DFT results

4H-SiC in P63mc, vanadium (V, which isn't a vacancy) on Si's site next to a vacancy of Si, on the hexagonal site of Si and the quasi-cubic site of Si, net spin 2 μB at charge -1 and 1 μB at charge -2 / DFT (r2SCAN) (remark: the spin is unsure) / mass-weighted displacement ΔQ between the charge states (-1/-2) 1.17 amu^½ Å / largest displacement of an atom between the charge states (-1/-2) 0.11 Å
alpha-Al2O3 in R-3c, F on O's site next to interstitial H, net spin 1 μB at charge +3 and 0 μB at charge +2, in a metastable form at charge +3 / DFT (r2SCAN) (remark: the pair isn't bound at some charges; one charge would lose its carrier to a band) / mass-weighted displacement ΔQ between the charge states (+3/+2) 1.41 amu^½ Å / largest displacement of an atom between the charge states (+3/+2) 0.14 Å
tetragonal strontium titanate, Co(Ti) defect, net spin 1 μB at charge 0 and 2 μB at charge -1, in a metastable form at charge -1 / DFT (r2SCAN) (remark: the spin is unsure; a lower electronic state was found; depends on the cell's size; may include a distortion of the host itself) / mass-weighted displacement ΔQ between the charge states (0/-1) 2.77 amu^½ Å / largest displacement of an atom between the charge states (0/-1) 0.17 Å
rutile titanium dioxide, Ru(Ti) defect, net spin 2 μB at charge +2 and 3 μB at charge +1 / hybrid DFT (HSE06) (remark: depends on the cell's size) / mass-weighted displacement ΔQ between the charge states (+2/+1) 2.62 amu^½ Å / largest displacement of an atom between the charge states (+2/+1) 0.12 Å
monoclinic hafnium oxide, Ta(Hf)–Ba(Hf) center, net spin 0 μB at charge -1 and 1 μB at charge -2 / DD-r²SCAN / mass-weighted displacement ΔQ between the charge states (-1/-2) 2.69 amu^½ Å / largest displacement of an atom between the charge states (-1/-2) 0.27 Å
diamond-cubic Ge in Fd-3m, N on Ge's site next to interstitial O, net spin 1 μB at charge 0 and 0 μB at charge -1 / HISS / mass-weighted displacement ΔQ between the charge states (0/-1) 3.81 amu^½ Å / largest displacement of an atom between the charge states (0/-1) 0.32 Å
BN in F-43m, Cr on B's site, net spin 4 μB at charge -1 and 5 μB at charge -2 / hybrid DFT (HSE06) / mass-weighted displacement ΔQ between the charge states (-1/-2) 0.46 amu^½ Å / largest displacement of an atom between the charge states (-1/-2) 0.05 Å
C (carbon) in Fd-3m, B(i) defect, net spin 0 μB at charge +1 and 1 μB at charge 0, in a metastable form at charge +1 / hybrid DFT (HSE06) / mass-weighted displacement ΔQ between the charge states (+1/0) 0.47 amu^½ Å / largest displacement of an atom between the charge states (+1/0) 0.09 Å
Al vacancy near the heterointerface of Al0.25Ga0.75N grown pseudomorphically on GaN(0001), 6.1 Å into the Al0.25Ga0.75N from interface 2, the N face, (000-1), of GaN against Al0.25Ga0.75N, at a site bonded to 4 N / hybrid DFT (HSE06) (remark: one site in one model; the defect moves or rebonds away from this site; this method missed its lab check; includes rebonding) / mass-weighted displacement ΔQ between the charge states (+3/0) 11.5 amu^½ Å
zircon (ZrSiO4), F(O) defect, net spin 1 μB at charge 0 and 0 μB at charge -1, in a metastable form at charge 0 / hybrid DFT (HSE06) (remark: one charge is never the lowest (negative U)) / mass-weighted displacement ΔQ between the charge states (0/-1) 2.24 amu^½ Å / largest displacement of an atom between the charge states (0/-1) 0.18 Å
interstitial H near the interface of HfO2/SiO2 on Si(001), 1.3 Å into the amorphous SiO2 from interface 1, the upper (001) face of Si against SiO2, bonded to 1 Si at charge +1, bonded to 1 Si at charge -1 / hybrid DFT (HSE06) (remark: one site in one model; its rebonding leaves an atom further out short of a bond; not converged with the cell's size; this method missed its lab check; includes rebonding) / mass-weighted displacement ΔQ between the charge states (+1/-1) 18.6 amu^½ Å
InGaZnO4 (IGZO) in P2/m, N(O)–Li(Zn) center, with its cations ordered, on the O site with 2 Ga + 2 Zn neighbours at a mean 2.03 Å, net spin 0 μB at charge 0 and 1 μB at charge -1, in a metastable form at charge 0 / HISS (remark: one charge is never the lowest (negative U); a lower electronic state was found) / mass-weighted displacement ΔQ between the charge states (0/-1) 2.13 amu^½ Å / largest displacement of an atom between the charge states (0/-1) 0.11 Å
AlN (aluminum nitride), H(i)–Ca(Al) center, net spin 1 μB at charge -1 and 0 μB at charge -2 / DD-r²SCAN (remark: one charge is never the lowest (negative U); the pair isn't bound at some charges) / mass-weighted displacement ΔQ between the charge states (-1/-2) 1.61 amu^½ Å / largest displacement of an atom between the charge states (-1/-2) 0.26 Å
α-quartz germanium dioxide, Mg(Ge) defect, net spin 1 μB at charge -1 and 0 μB at charge -2 / HISS / mass-weighted displacement ΔQ between the charge states (-1/-2) 3.21 amu^½ Å / largest displacement of an atom between the charge states (-1/-2) 0.26 Å
A-lanthanum oxide, Bi(La) defect, net spin 1 μB at charge -1 and 0 μB at charge -2 / DFT (r2SCAN) (remark: one charge is never the lowest (negative U); the same atoms are lower as another defect) / mass-weighted displacement ΔQ between the charge states (-1/-2) 4.66 amu^½ Å / largest displacement of an atom between the charge states (-1/-2) 0.34 Å
GaN (gallium nitride), Mg(Ga)–Li(Ga) center, net spin 1 μB at charge 0 and 2 μB at charge -1, in a metastable form at charge -1 / HISS / mass-weighted displacement ΔQ between the charge states (0/-1) 3.32 amu^½ Å / largest displacement of an atom between the charge states (0/-1) 0.33 Å
cubic scandium oxide, Zr(Sc) defect, on the Sc site with 6 O neighbours at a mean 2.12 Å, net spin 0 μB at charge +1 and 1 μB at charge 0 / DD-r²SCAN (remark: one charge is never the lowest (negative U)) / mass-weighted displacement ΔQ between the charge states (+1/0) 2.42 amu^½ Å / largest displacement of an atom between the charge states (+1/0) 0.17 Å
β-gallium oxide, V(Ga)–S(O) center, on the Ga site with 4 O neighbours at a mean 1.84 Å and the O site with 3 Ga neighbours at a mean 1.91 Å, net spin 1 μB at charge -2 and 0 μB at charge -3 / hybrid DFT (HSE06) (remark: one charge is never the lowest (negative U)) / mass-weighted displacement ΔQ between the charge states (-2/-3) 2.55 amu^½ Å / largest displacement of an atom between the charge states (-2/-3) 0.23 Å
diamond cubic Si in Fd-3m, N on Si's site next to S on Si's site, net spin 0 μB at charge +1 and 1 μB at charge 0 / DFT (r2SCAN) (remark: depends on the cell's size) / mass-weighted displacement ΔQ between the charge states (+1/0) 0.43 amu^½ Å / largest displacement of an atom between the charge states (+1/0) 0.02 Å
beta-silicon nitride, H(i)–H(i) center, net spin 1 μB at charge -1 and 0 μB at charge -2, in a metastable form at charge -1 / HISS (remark: one charge is never the lowest (negative U); the pair isn't bound at some charges) / mass-weighted displacement ΔQ between the charge states (-1/-2) 1.47 amu^½ Å / largest displacement of an atom between the charge states (-1/-2) 0.31 Å
a-La2O3/a-HfO2 interface with a nearby oxygen vacancy, 5.4 Å into the amorphous HfO2 from interface 1, at a site bonded to 3 Hf / hybrid DFT (HSE06) (remark: one site in one model; the glass itself may hold the carrier; not converged with the cell's size; a lower structure may be missing; this method missed its lab check; includes rebonding) / mass-weighted displacement ΔQ between the charge states (+2/0) 19.8 amu^½ Å
ordered Hf0.5Zr0.5O2 in Pc, La(Hf) defect, net spin 2 μB at charge +1 and 1 μB at charge 0 / HISS (remark: the same atoms are lower as another defect) / mass-weighted displacement ΔQ between the charge states (+1/0) 3.45 amu^½ Å / largest displacement of an atom between the charge states (+1/0) 0.18 Å
α-quartz SiO2 in P3221, C on Si's site next to a vacancy of O, net spin 1 μB at charge +1 and 0 μB at charge 0, in a metastable form at charge 0 / DD-r²SCAN (remark: one charge is never the lowest (negative U)) / mass-weighted displacement ΔQ between the charge states (+1/0) 11.25 amu^½ Å / largest displacement of an atom between the charge states (+1/0) 1.15 Å
rhombohedral lanthanum aluminate, N(O) defect, net spin 0 μB at charge +3 and 1 μB at charge +2, in a metastable form at charge +2 / DD-r²SCAN (remark: it has rearranged away from the named sites; one charge is never the lowest (negative U)) / mass-weighted displacement ΔQ between the charge states (+3/+2) 3.25 amu^½ Å / largest displacement of an atom between the charge states (+3/+2) 0.31 Å